According to HSE, BaGe₂MgPt(100) in I4̄m2 (8.8 Å film) has a density of states within about 0.2 eV of the Fermi energy of 0.388 states/eV per atom.

At the HISS level, PdV(001) in P4/nmm (11.9 Å film) (remark: doubtful) shows a density of states within about 0.2 eV of the Fermi energy of 0.857 states/eV per atom.

According to r2SCAN+SOC, C₂GeInTi₄ in P6̄m2 has a density of states within about 0.2 eV of the Fermi energy of 0.388 states/eV per atom.

According to GGA-PBEsol, the (11-20) surface of Y3AsS2 in P-3m1 (5.9 Å film) has a density of states within about 0.2 eV of the Fermi energy of 0.329 states/eV per atom.

At the r²SCAN level, a (010)-cut slab of AgAu₄Sn (about 13 Å thick (on the ordered crystal's own axes), with In for the outermost Au) shows a density of states within about 0.2 eV of the Fermi energy of 0.306 states/eV per atom.

At the r²SCAN level, Co₂Ga₄Zr₃(110) in C2/m (14.9 Å film) shows a density of states within about 0.2 eV of the Fermi energy of 0.610 states/eV per atom.

At the LDA level, a two-dimensional crystal of At₂CLu₂ in P3̄m1 (2 layers) shows a density of states within about 0.2 eV of the Fermi energy of 0.120 states/eV per atom.

According to LDA, CuGe(112̄0) in P6₃/mmc (11.3 Å film) has a density of states within about 0.2 eV of the Fermi energy of 0.392 states/eV per atom.

At the HISS level, TaTi₃W₄(100) in Cmm2 (4.7 Å film) shows a density of states within about 0.2 eV of the Fermi energy of 0.517 states/eV per atom.

According to HSE, the (110) surface of Ca4Mg in P-421c (9.9 Å film) (remark: doubtful) has a density of states within about 0.2 eV of the Fermi energy of 0.817 states/eV per atom.

According to GGA-PBEsol, SSiY₂ in I4₁/amd has a density of states within about 0.2 eV of the Fermi energy of 0.247 states/eV per atom.

According to r2SCAN+SOC, BaSi₂Zn₂(100) in I4/mmm (6.7 Å film) has a density of states within about 0.2 eV of the Fermi energy of 0.311 states/eV per atom.